Calculated properties

Al₂ZnHf (space group No. 123) by DFT-r2SCAN → resistivity from phonons at 300 K (in the basal plane) 6.684 μΩ cm, resistivity from phonons at 300 K (along c) 5.662 μΩ cm, electron-phonon coupling constant λ 0.187, electrons' mean free path at 300 K 23.54 nm
W₂MoH₃ (space group No. 63) by DFT-PBEsol → longitudinal speed of sound in a polycrystal 5.962 km/s, transverse speed of sound in a polycrystal 3.374 km/s, elastic Debye temperature 543.9 K
AgBaC₂ (space group No. 123) by DFT (LDA) (remark: doubtful) → mean Fermi velocity 2.386 10⁵ m/s
Ga₂SrO₄ (space group No. 227) by HISS → calculated band gap 4.73 eV; vs experiment: Ga2SrO4 (phase not stated): optical gap 4.7 eV (optical absorption)
Ru₆YP₄ (space group No. 187) by PET-OMAD-S (machine-learned potential) → formation energy -0.83 eV/atom
CuAuZr₄ (space group No. 65) by DFT-r2SCAN → density of states within about 0.2 eV of the Fermi level 0.570 states/eV per atom, Drude plasma energy (mean over directions) 3.343 eV, resistivity times mean free path, ρλ (mean over directions) 18.84 10⁻¹⁶ Ω m²
monoclinic Ag₂CO₃ by DFT-HSE06 → calculated smallest direct gap 2.804 eV
HfTiMnNi (space group P4mm) by DFT-PBEsol → density of states within about 0.2 eV of the Fermi level 0.752 states/eV per atom, mean Fermi velocity 3.254 10⁵ m/s, shear modulus (Hill average) 58.83 GPa, Young's modulus (Hill average) 159.0 GPa, elastic constant C11 291.7 GPa, elastic constant C12 109.5 GPa
3R-Lu₂CCl₂, P = 4.5 GPa by HSE06+D3(BJ) (remark: without LO-TO splitting) → highest zone-center phonon frequency 591 cm-1
Si (space group No. 12), uniaxial strain ∥ [100]: -1% by DFT-r2SCAN → longest distance from Si to its first shell of neighbours 2.405 Å, mean transverse strain 0.209 %
Rb₄SeTe (space group No. 166) by PET-OMat-S+D3(BJ) (machine-learned potential) → lowest optical phonon at the zone centre (negative if imaginary) 34.81 cm⁻¹
HfNa₂SeO₆ (space group No. 148), in the unit cell of Na₂HfTeO₆ by DFT-r2SCAN → lowest optical phonon at the zone centre (negative if imaginary) 57.00 cm⁻¹